{"formula": "MgScGaO4", "sg": "Imma", "case": "N atom occupying an O lattice site, site multiplicity 8, Wyckoff letter i, coordinates 0.24, 0.25, 0.0", "xc": "r2SCAN with HSE06 band edges", "unpaired electrons (charge +1)": 2, "unpaired electrons (charge 0)": 1, "unpaired electrons (charge -1)": 0.00}
{"formula": "Mg(H2SO4)2(HSO4)2", "sg": "P21/c", "case": "(001) surface, ending in O over HO (out of HO2), H (out of HO2), O, O, half a plane of S, HO, 2 O (out of HO2), O (out of HO2) and Mg, from the bulk band edges", "xc": "HSE", "electron affinity [eV]": 1.23}
{"formula": "Gd2S3-type yttrium oxide", "case": "N atom occupying an O lattice site, Wyck. 4c, x/a = 0.13, y/b = 0.25, z/c = 0.78", "xc": "r2SCAN with HSE06 band edges", "transition level above valence band (0/-1) [eV]": 2.05, "transition level below conduction band (0/-1) [eV]": 2.23}
{"formula": "rock-salt calcium selenide", "sg": "Fm-3m", "case": "Br atom occupying a Se lattice site, growth conditions giving the lowest defect formation energy", "xc": "r2SCAN+rVV10 with HSE06 band edges", "formation energy with Fermi level at valence band top (charge +1) [eV]": -2.73, "formation energy with Fermi level at valence band top (charge 0) [eV]": 0.19}
{"formula": "KNa2P3O9", "sg": "P-1", "case": "Cl on O's site, site 2i at 0.39 0.11 0.23", "xc": "DD-RSH-CAM", "transition level above valence band (+1/-1) [eV]": 6.78, "transition level below conduction band (+1/-1) [eV]": 3.59}
{"formula": "YIrF7", "sg": "P21/c", "case": "(100) surface, ending in F over F", "xc": "r²SCAN", "filled surface states above valence top [eV]": 0.39, "tensile surface stress averaged over directions [N/m]": 1.1}
{"formula": "SrCuSeF (1 0 1)", "sg": "P4/nmm", "case": "terminated by Sr over CuF, from the bulk band edges", "xc": "r²SCAN", "electron affinity [eV]": 0.73}
{"formula": "AlGaN (Al content 75%)", "sg": "P6_3mc", "case": "random-alloy phase", "xc": "r²SCAN", "volume [Å³ per atom]": 10.7}
{"formula": "SrNi2Si (0 1 0)", "sg": "Pmmn", "case": "terminated by Ni over SrSi", "xc": "r²SCAN", "surface energy [J/m²]": 1.47}
{"formula": "Sc2FeRh5B2", "sg": "P4/mbm", "case": "(100) surface, ending in Sc over Rh", "xc": "r²SCAN", "work function [eV]": 4.17}
{"formula": "BiAlS2 (2 0 -1)", "sg": "C2/c", "case": "terminated by half a layer of Bi over S", "xc": "r²SCAN", "tensile surface stress averaged over directions [N/m]": 0.8}
{"formula": "copper monofluorophosphate (0 1 1)", "sg": "P-1", "case": "terminated by F over O, from the bulk band edges", "xc": "r²SCAN", "electron affinity [eV]": 6.12}
{"formula": "ferric oxide", "sg": "Ia-3", "xc": "r2SCAN+U", "formation energy [eV per atom]": -1.66, "measured": "Fe2O3 (R-3c): formation enthalpy = -824.2 kJ/mol"}
{"formula": "ternary skutterudite Rh2Ge3Se3", "sg": "R-3", "case": "Se vacancy, site 18f at 0.02 0.19 0.33, in the growth that favours it most", "xc": "r2SCAN with HSE06 band edges", "formation energy with Fermi level in mid gap [eV]": 2.53}
{"formula": "LaHPo", "sg": "P-6m2", "case": "vanadium atom occupying a La lattice site", "xc": "r2SCAN with HSE06 band edges", "zero phonon line (hole capture at charge -1) [eV]": 1.29, "relaxation energy (hole capture at charge -1) [eV]": 0.40, "mean phonon energy (hole capture at charge -1) [meV]": 61, "classical barrier to nonradiative capture (hole capture at charge -1) [eV]": 0.49, "emission peak if radiative (hole capture at charge -1) [eV]": 0.89, "emission width at 300 K (hole capture at charge -1) [eV]": 0.40}
{"formula": "O1-nickel dioxide", "xc": "r2SCAN+rVV10 with HSE06 band edges", "p type limit above valence band [eV]": 1.28, "n type limit below conduction band [eV]": -1.13}